At the B2GP-PLYP-D3(BJ)//ωB97X-D3(BJ) level, the gas-phase ion-pair formation e⁻ + SiH(NMe2)3 → Si(NMe2)3⁺ + H⁻ + e⁻ (remark: not checked against measurements) shows a thermochemical threshold E_th(0 K) of 8.21 eV. At the transition-state theory on HSE06-D3(BJ)//r²SCAN+rVV10 with a CCSD(T) cluster correction level, the reaction O-MoCl3(OH)* + H2O → O-MoCl2(OH)2* + HCl (co-reactant's ligand exchange; following O-H* + MoCl5 → O-MoCl4* + HCl and then O-MoCl4* + H2O → O-MoCl3(OH)* + HCl; the grafted Mo is bonded to one O of the surface) on SiO2(101) surface (α-cristobalite) bearing 4.9 OH/nm² as single silanols (1.63 nm² cell) (remark: r2SCAN+rVV10 missed its lab check on barriers; the products lie above the transition state) shows a log10(k/s⁻¹) from the adsorbed state at 400 °C of 4.9. At the harmonic transition-state theory on r²SCAN+rVV10//rev-vdW-DF2 level, the reaction (CH3)2NNH2* → CH3N(CH2)NH2* + H* on Ru(0001) precovered with 1.9 (EtCp) per nm² (1.59 nm² cell) (remark: the same calculation in rev-vdW-DF2 missed its lab check on clean surfaces' barriers; any barrier to entering the layer is left out; may be too fast, as any rise to the separated fragments isn't counted) shows a log10 of the reactive sticking coefficient at 300 °C, neglecting site blocking by the layer of -0.2. According to LAK on r²SCAN geometries, an O atom (bonded to 2 In and 2 Zn; 2.78 Å from the defect) at an O vacancy (charge +2; the missing O was bonded to 1 In, 1 Ga and 2 Zn; nearest metals In at 2.4 Å, Zn at 2.4 Å, Ga at 2.6 Å, Zn at 3.0 Å and Zn at 3.2 Å) in melt-quenched amorphous InGaZnO4 (quench rate 270 K/ps) (remark: such values missed their lab check; a learned potential made the glass) has a ¹⁷O quadrupole coupling constant (C_Q) of 2.34 MHz.